Ge$_2$SbTe$_2$ (10$\bar{1}$7) surface in R3m, No. 160
functional: r²SCAN+rVV10
surface energy: 0.46 J/m²

BaSbTe$_3$ (100) surface in P2$_1$/c, No. 14
functional: r2SCAN
surface energy: 0.09 J/m²

Ag$_3$SnGe$_3$SiP$_6$ (100) surface in Cm, No. 8
functional: r²SCAN+rVV10
remark: may be polar
surface energy: 1.09 J/m²

LiPtRhO$_4$ (001) surface in Imma, No. 74
functional: r2SCAN
remark: may be polar
surface energy: 1.61 J/m²

NOF (301) surface in Pnma, No. 62
functional: r²SCAN+rVV10
surface energy: 0.15 J/m²

Li$_6$Cd$_5$SnSb$_4$ (2$\bar{1}$2) surface in P1, No. 1
functional: r²SCAN+rVV10
surface energy: 0.58 J/m²

Mg$_2$CdAs$_2$ (101) surface in Ibca, No. 73
functional: r2SCAN
surface energy: 0.65 J/m²

Zn$_3$BeAl$_8$O$_{16}$ (210) surface in P$\bar{4}$m2, No. 115
functional: r2SCAN
surface energy: 1.94 J/m²